crystal, system, functional, remark, result
tetragonal HfSiS (001) on a cubic GaAs (100) substrate, -, r2SCAN+rVV10, -, shortest nearest-neighbor distance across the interface 2.65 Å; interfacial dipole -0.13 eV
Cu (001)/AlN (11−20) interface, -, r2SCAN+rVV10, -, interfacial spacing d 1.98 Å
C_Si substitutional impurity at the NiSi(101)∥Si(111) interface, 1.95 × 10¹⁴ atoms per square centimeter, DFT-HSE06, another sort of site lies lower; a lone dopant may differ; an idealized interface; the same calculation in r2SCAN failed its lab check, electron Schottky barrier height 0.78 eV; hole Schottky barrier height 0.38 eV
hexagonal Ti2AlC (0001) on a tetragonal Cu2CdSiTe4 (103) substrate, -, r2SCAN+rVV10, this method failed a lab check: work of separation, interfacial work of separation 2.99 J m-2